DFT results

Crystal & Case & Functional & Remark & Result \\
\hline
amorphous mixed oxide of indium, gallium and zinc in the atomic proportions 3:2:1 & O atom (bonded to 4 In at 2.16 to 2.24 Å), defect-free, quenched sample 7 & r2SCAN meta-GGA & such values missed their lab check; a learned potential made the glass & C_Q(¹⁷O) 1.14 MHz; η$_Q$ 0.08 \\
amorphous mixed oxide of indium, gallium and zinc in the atomic proportions 1:3:6 & O atom (bonded to 1 Ga and 2 Zn; 3.65 Å from the defect) at interstitial H (charge -1; as a hydroxyl; nearest metals Zn at 2.3 Å, Zn at 2.5 Å, Ga at 2.6 Å, Ga at 2.6 Å and Zn at 2.7 Å) & LAK on r2SCAN geometries & such values missed their lab check; a learned potential made the glass; it may ionize in a larger cell; metals trap two of the electrons, and in HSE06 such forms are almost never as stable as charge +1 & C_Q(¹⁷O) 4.44 MHz \\
amorphous In-Ga-Zn oxide (In:Ga:Zn = 2:1:3) & O atom (bonded to 1 In, 1 Ga and 2 Zn; 2.87 Å from the defect) at interstitial H (charge -1; as a hydroxyl; nearest metals Zn at 2.4 Å, Ga at 2.4 Å, In at 2.6 Å, In at 2.8 Å and Zn at 3.0 Å) & HSE06 on r2SCAN geometries & such values missed their lab check; a learned potential made the glass; metals trap two of the electrons, and in HSE06 such forms are almost never as stable as charge +1 & C_Q(¹⁷O) -3.45 MHz \\
amorphous mixed oxide of indium, gallium and zinc in the atomic proportions 3:1:1 & O atom (bonded to 2 In and 1 Ga; 3.08 Å from the defect) at an O vacancy with one H 2.9 Å away (charge -1; as H on metal; the missing O was bonded to 2 In, 1 Ga and 1 Zn; the metals nearest to the vacant site are Ga at 1.4 Å, In at 2.0 Å, In at 2.2 Å, Zn at 2.4 Å and Ga at 3.2 Å) & r2SCAN meta-GGA & such values missed their lab check; a learned potential made the glass; the structure isn't a minimum in HSE06; it may ionize in a larger cell; metals trap two of the electrons, and in HSE06 such forms are almost never as stable as charge +1 & C_Q(¹⁷O) 5.26 MHz; η$_Q$ 0.31 \\
Ga-Zn-O in the amorphous phase (Ga:Zn at. ratio 1:1) & O atom (bonded to 2 Ga and 2 Zn; 3.11 Å from the defect) at interstitial H (charge -1; as a hydroxyl; nearest metals Zn at 2.2 Å, Zn at 2.4 Å, Ga at 2.5 Å, Ga at 3.0 Å and Ga at 3.0 Å) & LAK on r2SCAN geometries & such values missed their lab check; a learned potential made the glass; metals trap two of the electrons; includes a lasting rearrangement of the glass; the sign means little, as η is near 1 & C_Q(¹⁷O) -2.77 MHz \\
amorphous In-Ga oxide (In:Ga = 3:1) & O atom (bonded to 1 In and 2 Ga; 2.75 Å from the defect) at interstitial H (charge -1; as H on metal; nearest metals In at 1.8 Å, In at 2.3 Å, Ga at 2.4 Å, Ga at 2.6 Å and Ga at 2.9 Å) & HSE06 on r2SCAN geometries & such values missed their lab check; a learned potential made the glass; it may ionize in a larger cell; usually not the lowest form at this charge & C_Q(¹⁷O) 5.12 MHz \\
In-Ga-O in the amorphous phase (In:Ga at. ratio 2:1) & O atom (bonded to 3 In and 1 Ga; 2.90 Å from the defect) at an O vacancy holding one H (charge -1; as H on metal; the missing O was bonded to 2 In and 2 Ga; nearest metals In at 1.9 Å, Ga at 2.1 Å, In at 2.2 Å, Ga at 2.3 Å and Ga at 3.4 Å) & HSE06 on r2SCAN geometries & such values missed their lab check; a learned potential made the glass; it may ionize in a larger cell; metals trap two of the electrons, and in HSE06 such forms are almost never as stable as charge +1; includes a lasting rearrangement of the glass & C_Q(¹⁷O) -3.21 MHz \\
In-Zn-O in the amorphous phase (In:Zn at. ratio 1:3) & O atom (bonded to 4 Zn; 3.31 Å from the defect) at interstitial H (charge +1; as a hydroxyl; nearest metals Zn at 2.3 Å, Zn at 2.5 Å, In at 2.6 Å, In at 2.9 Å and Zn at 2.9 Å) & r2SCAN meta-GGA & such values missed their lab check; a learned potential made the glass; includes a lasting rearrangement of the glass & C_Q(¹⁷O) -2.92 MHz; η$_Q$ 0.73 \\
amorphous In-Ga-Zn oxide (In:Ga:Zn = 2:1:2) & O atom (bonded to 2 In and 2 Zn at 1.92 to 2.21 Å), defect-free, quenched sample 7 & r2SCAN meta-GGA & such values missed their lab check; a learned potential made the glass & C_Q(¹⁷O) -3.04 MHz; η$_Q$ 0.62 \\
amorphous In-Zn oxide (In:Zn = 1:1) & O atom (bonded to 1 In and 2 Zn; 2.95 Å from the defect) at interstitial H (charge -1; as H on metal; nearest metals Zn at 1.6 Å, In at 2.0 Å, Zn at 2.4 Å, Zn at 2.7 Å and Zn at 3.1 Å) & HSE06 on r2SCAN geometries & such values missed their lab check; a learned potential made the glass; usually not the lowest form at this charge; includes a lasting rearrangement of the glass & C_Q(¹⁷O) -4.50 MHz \\
In-Ga-O in the amorphous phase (In:Ga at. ratio 1:5) & O atom (bonded to 3 Ga; 2.80 Å from the defect) at an O vacancy holding one H (charge -1; as H on metal; the missing O was bonded to 1 In and 2 Ga; nearest metals Ga at 1.4 Å, Ga at 1.6 Å, In at 2.4 Å, Ga at 2.9 Å and Ga at 3.4 Å) & LAK on r2SCAN geometries & such values missed their lab check; a learned potential made the glass; metals trap two of the electrons, and in HSE06 such forms are almost never as stable as charge +1 & C_Q(¹⁷O) 5.24 MHz \\
In-Zn-O in the amorphous phase (In:Zn at. ratio 5:1) & O atom (bonded to 3 In and 1 Zn; 3.12 Å from the defect) at an O vacancy holding one H (charge +1; as H on metal; the missing O was bonded to 4 In; nearest metals In at 2.0 Å, In at 2.4 Å, In at 2.5 Å, In at 2.7 Å and Zn at 3.1 Å) & r2SCAN meta-GGA & such values missed their lab check; a learned potential made the glass & C_Q(¹⁷O) 3.48 MHz; η$_Q$ 0.50 \\